Computed values

Cu$_{3}$TiO$_{4}$ in P2/m, No. 10 | r²SCAN+U and HSE06 | electronic dielectric constant: 5.94 | ionic contribution to the dielectric constant: 19.0 | real part of the refractive index: 2.44 | refractive index anisotropy (Δn): 0.286 | below-bandgap Fresnel reflectance: 0.175 | electronic polarizability volume: 13.6 Å³ per formula unit
K$_{3}$Nb$_{3}$O$_{6}$(BO$_{3}$)$_{2}$ in P31m, No. 157 | HSE06 | electronic dielectric constant: 3.80 | real part of the refractive index: 1.95 | refractive index anisotropy (Δn): 0.014 | below-bandgap Fresnel reflectance: 0.104 | electronic polarizability volume: 30.6 Å³ per formula unit
CuInAl4S8 in R3m | r2SCAN | electronic dielectric constant: 6.36 | ionic contribution to the dielectric constant: 5.08 | real part of the refractive index: 2.52 | refractive index anisotropy (Δn): 0.021 | below-bandgap Fresnel reflectance: 0.187 | electronic polarizability volume: 39.6 Å³ per formula unit
Y$_{2}$GeRuO$_{8}$ in C2, No. 5 | HSE06 | electronic dielectric constant: 4.80 | real part of the refractive index: 2.19 | refractive index anisotropy (Δn): 0.153 | below-bandgap Fresnel reflectance: 0.139 | electronic polarizability volume: 18.9 Å³ per formula unit
Cd$_{3}$ZnS$_{4}$ in P$\bar{4}$3m, No. 215 | HSE06 | electronic dielectric constant: 5.17 | real part of the refractive index: 2.27 | refractive index anisotropy (Δn): 0.000 | below-bandgap Fresnel reflectance: 0.151 | electronic polarizability volume: 26.4 Å³ per formula unit
NiSn(BO$_{3}$)$_{2}$ in R$\bar{3}$, No. 148 | r²SCAN+U and HSE06 | electronic dielectric constant: 3.44 | ionic contribution to the dielectric constant: 4.51 | real part of the refractive index: 1.86 | refractive index anisotropy (Δn): 0.107 | below-bandgap Fresnel reflectance: 0.090 | electronic polarizability volume: 10.1 Å³ per formula unit
Cd$_{2}$(OH)$_{3}$Cl in Pnma, No. 62 | r2SCAN | electronic dielectric constant: 2.91 | ionic contribution to the dielectric constant: 3.50 | real part of the refractive index: 1.71 | refractive index anisotropy (Δn): 0.016 | below-bandgap Fresnel reflectance: 0.068 | electronic polarizability volume: 11.7 Å³ per formula unit
Zn2VIO7 in Pc | HSE06 | electronic dielectric constant: 3.98 | real part of the refractive index: 2.00 | refractive index anisotropy (Δn): 0.151 | below-bandgap Fresnel reflectance: 0.110 | electronic polarizability volume: 17.0 Å³ per formula unit
BaSr$_{2}$Y$_{6}$O$_{12}$ in P$\bar{6}$, No. 174 | r2SCAN | electronic dielectric constant: 3.91 | ionic contribution to the dielectric constant: 18.3 | real part of the refractive index: 1.98 | refractive index anisotropy (Δn): 0.024 | below-bandgap Fresnel reflectance: 0.108 | electronic polarizability volume: 37.1 Å³ per formula unit
CaMg$_{2}$P$_{2}$ in P$\bar{3}$m1, No. 164 | HSE06 | electronic dielectric constant: 6.91 | real part of the refractive index: 2.63 | refractive index anisotropy (Δn): 0.052 | below-bandgap Fresnel reflectance: 0.201 | electronic polarizability volume: 17.1 Å³ per formula unit
Bi$_{2}$O$_{2}$(SO$_{3}$) in P1, No. 1 | r2SCAN | electronic dielectric constant: 5.10 | ionic contribution to the dielectric constant: 28.8 | real part of the refractive index: 2.26 | refractive index anisotropy (Δn): 0.169 | below-bandgap Fresnel reflectance: 0.149 | electronic polarizability volume: 16.0 Å³ per formula unit
Zn$_{2}$(BO$_{3}$)(OH) in P2$_{1}$, No. 4 | HSE06 | electronic dielectric constant: 2.59 | real part of the refractive index: 1.61 | refractive index anisotropy (Δn): 0.108 | below-bandgap Fresnel reflectance: 0.054 | electronic polarizability volume: 7.76 Å³ per formula unit
CaTi2O4-type Fe$_{3}$O$_{4}$ | r²SCAN+U and HSE06 | electronic dielectric constant: 7.10 | ionic contribution to the dielectric constant: 36.3 | real part of the refractive index: 2.66 | refractive index anisotropy (Δn): 0.379 | below-bandgap Fresnel reflectance: 0.206 | electronic polarizability volume: 11.1 Å³ per formula unit; vs measured: Fe3O4 (magnetite, Fd-3m): refractive index = 2.42 (visible)
Ag2NiAlF7 in Imma | HSE06 | electronic dielectric constant: 2.42 | real part of the refractive index: 1.55 | refractive index anisotropy (Δn): 0.010 | below-bandgap Fresnel reflectance: 0.047 | electronic polarizability volume: 10.5 Å³ per formula unit
AgSn$_{2}$(PO$_{4}$)$_{3}$ in R$\bar{3}$c, No. 167 | HSE06 | electronic dielectric constant: 2.71 | real part of the refractive index: 1.65 | refractive index anisotropy (Δn): 0.020 | below-bandgap Fresnel reflectance: 0.060 | electronic polarizability volume: 21.2 Å³ per formula unit
stillwellite-type SrBPO$_{5}$ | r2SCAN | electronic dielectric constant: 2.72 | ionic contribution to the dielectric constant: 5.35 | real part of the refractive index: 1.65 | refractive index anisotropy (Δn): 0.019 | below-bandgap Fresnel reflectance: 0.060 | electronic polarizability volume: 8.07 Å³ per formula unit